First-principles data

According to HSE06, CdCuAgSc (space group F-43m, No. 216) has an elastic constant C44 of 55.78 GPa and a Poisson's ratio (Hill average) of 0.339. According to r²SCAN, Zr2S2SeTe (space group P3m1, No. 156) (biaxially strained by +1% in the (0001) plane) has a density of states within about 0.2 eV of the Fermi level of 0.227 states/eV per atom. At the PBEsol level, Pb2GeSi2 (space group R-3m, No. 166) shows a formation energy of 0.27 eV per atom. At the evGW@r2SCAN level, TiSe2Br2 (space group C2/m, No. 12) (lattice fixed to that of ZrSe2Br2) shows a calculated band gap of 2.54 eV.